Within PBEsol, AlInGaTe3 in C2/m is found to have a calculated energy gap of 0.00 eV.
Within vdW-DF3-opt2, the (010) face of orthorhombic BaPtBi₃ in Pmn2₁ (19.6 Å film) is found to have an E_vac − EF of 3.43 eV.
Within HSE06, substitutional N on the O site (N(O)) (5-fold site) in orthorhombic Na₂UO₄ in Pbam (6.25% N) is found to have a calculated HOMO-LUMO gap of 1.916 eV, a total magnetization of the cell of 1 Bohr magnetons and a largest on-site spin moment of 0.513 Bohr magnetons.
Substitutional P on the Sb site (P(Sb)) in rhombohedral Fr₃K₂AgSb₂ in R3̄m (1 in 8) was studied in PBEsol, where its substitution energy equals 0.69 eV.